r2SCAN meta-GGA run on Zr2CoH5 (001) surface (space group P4/ncc), terminated by CoH (out of CoH2), with 4 H beneath finished: outer atoms move out from slab middle (Co) = -0.24 Å, outer atoms move out from slab middle (H) = -0.42 Å
r2SCAN with HSE06 band edges run on HgZnS2 (space group Pmn21), interstitial S, in the growth that favours it most finished: formation energy with Fermi level at valence band top (charge +2) = 0.82 eV, formation energy with Fermi level at valence band top (charge +1) = 1.19 eV, formation energy with Fermi level at valence band top (charge 0) = 1.66 eV, formation energy with Fermi level at valence band top (charge -1) = 3.84 eV, formation energy with Fermi level at valence band top (charge -2) = 5.52 eV
r2SCAN with HSE06 band edges run on RbDyO2 (space group R-3m), Ba atom occupying a Rb lattice site (Ba_{Rb}), in the growth environment that most promotes this defect (remark: further charges may be stable) finished: formation energy with Fermi level at valence band top (charge +1) = -2.70 eV
DD-RSH-CAM run on zinc blende ZnTe, Te-on-Zn antisite defect (Te_{Zn}) finished: emission width at 300 K (hole capture at charge -1) = 0.41 eV
r2SCAN meta-GGA run on NaBa2OsO6 (100) surface (space group Fm-3m), terminated by half a layer of O, with 2 Ba beneath finished: work function = 2.14 eV
r2SCAN+rVV10 run on CsSH (cesium hydrogen sulfide) (space group I4/m), (101) surface plane, Cs-terminated, with CsS2H beneath, from the bulk band edges finished: ionization energy = 4.83 eV
r2SCAN+rVV10 run on KCaBr3 (potassium calcium bromide) (space group Pnma), (010) surface plane, KBr-terminated, with Br beneath, from the bulk band edges finished: electron affinity = 1.13 eV
r2SCAN meta-GGA run on TiCoP (210) surface (space group Pnma), P-terminated, with Ti beneath finished: outer atoms move out from slab middle (P) = 0.03 Å
HSE06 hybrid DFT run on monoclinic zirconium(IV) oxide (space group P21/c), F-Sr pair (F_{O}–Sr_{Zr}) (remark: the host may rearrange around F_O–Sr_Zr(+1)) finished: metastable transition level above valence band (+1/0) = 1.30 eV, metastable transition level below conduction band (+1/0) = 3.91 eV
DD-RSH-CAM run on wurtzite cadmium monosulfide, S-on-Cd antisite defect (S_{Cd}) (remark: further charges may be stable) finished: zero phonon line (electron capture at charge +1) = 1.74 eV, relaxation energy (electron capture at charge +1) = 0.58 eV, mean phonon energy (electron capture at charge +1) = 24 meV, classical barrier to nonradiative capture (electron capture at charge +1) = 0.59 eV, emission peak if radiative (electron capture at charge +1) = 1.16 eV, emission width at 300 K (electron capture at charge +1) = 0.42 eV
r2SCAN meta-GGA run on TiV7O12 (space group P1), (010) surface, ending in 0.5 O (out of 2 O) over 2 O, 2 V and 2 V finished: work function = 3.75 eV
r2SCAN with HSE06 band edges run on beta-Ga2Se3 (space group Cc), Zn on Ga's site, site 4a at 0 0.09 0 (remark: further charges may be stable) finished: unpaired electrons (charge 0) = 1, unpaired electrons (charge -1) = 0.00
r2SCAN with HSE06 band edges run on SrSnSi3O9 (space group P-6c2), vacant Sr site (Va_{Sr}) (remark: further charges may be stable) finished: transition level above valence band (-1/-2) = 2.08 eV, transition level below conduction band (-1/-2) = 3.65 eV
HSE06 hybrid DFT run on Sn0.619Pt0.381Se2 (space group P-3m1), statistically disordered mixed crystal finished: theoretical band gap = 1.34 eV
DD-RSH-CAM run on rock salt lead monoselenide (space group Fm-3m), La atom occupying a Pb lattice site (La_{Pb}) (remark: further charges may be stable) finished: transition level above valence band (+1/0) = 0.53 eV, transition level below conduction band (+1/0) = 0.00 eV
HSE06 hybrid DFT run on Cs2NaCo(CN)6 (dicesium sodium hexacyanocobaltate) (space group P21/c), (10-1) surface plane, N-terminated, with N, C and C beneath, from the bulk band edges finished: ionization energy = 8.58 eV
r2SCAN meta-GGA run on Pd5AgP (space group P4/mmm), neutral vacant P site (Va_{P}), P-rich finished: formation energy = 3.29 eV
r2SCAN meta-GGA run on α-cristobalite silicon(IV) oxide finished: energy above hull = 7 meV/atom, cohesive energy = 6.46 eV/atom, density = 2.32 g/cm³; vs experiment: cohesive energy = 6.4 eV per atom (α-cristobalite), density = 2.3 g/cm³ (cristobalite, tetragonal)
r2SCAN meta-GGA run on ScInF6 (01-12) surface (space group R-3), terminated by half a layer of F, with 2 F and ScIn beneath finished: filled surface states above valence top = 1.09 eV, empty surface states below conduction bottom = 0.54 eV, tensile surface stress averaged over directions = 0.3 N/m
r2SCAN+U run on Cr2Te4O11 (space group P21/c), (100) surface, ending in O over Te, O and O finished: moment within spheres of topmost atoms (Cr) = 2.42 μB
r2SCAN meta-GGA run on Sr3Al2Si2 (011) surface (space group Immm), terminated by half a layer of Sr, with Sr and Si beneath finished: work function = 2.65 eV
r2SCAN meta-GGA run on Mg3ZnO4 (space group P-43m) finished: volume = 11.8 Å³/atom
r2SCAN+U run on LuNi0.25Co0.75O3 (space group Pnma), statistically disordered mixed crystal finished: mixing energy = 2.5 meV/atom, interaction parameter = 0.067 eV per shared site, net spin moment = 0.05 μB/atom, density = 9.27 g/cm³, volume above Vegard's law = 0.7 %
r2SCAN+rVV10 run on AgAlTe2 (silver aluminum ditelluride) (space group I-42d) finished: nearest neighbours (Al–Te) = 2.62 Å, nearest neighbours (Ag–Te) = 2.78 Å